Simulation summary

At the r²SCAN+rVV10 level, the band of the torsion of OH bonded to Ga (one mode per cell) at the reacting site after the step O-H* + AlMe3 → O-AlMe2* + CH4 on amorphous InGaZnO4 with 6.9 OH per nm² (1.2 nm² cell) (remark: not checked against measurements; one small patch, and a learned potential made the glass; the product may have lower forms) shows a surface-normal component of the infrared intensity per cell of 17 km/mol.